## Hf(NEt2)4 adsorbed on dried amorphous SiO2, with strained, exposed Si and 1.4 free OH per nm², coverage 0.34 per nm², reacted: HfC16H41N4 (with H from the surface, on O)
r2SCAN+rVV10 results
remark: this method missed its lab check; one small patch, and a learned potential made the glass; the surface is metastable, as it has a lower form; other products may be lower
E$_{ads}$ for reactive adsorption from the gas phase (negative if exothermic): -2.50 eV

## EtOH adsorbed on hydroxylated bixbyite Y2O3(111), with 3.1 bridging OH per nm², coverage 0.52 per nm², reacted: split into C2H5O (on Y) and H (on O), 1 O-H bond opened
r2SCAN+rVV10 results
remark: not checked against measurements; other products may be lower
E$_{ads}$ for reactive adsorption from the gas phase (negative if exothermic): -1.51 eV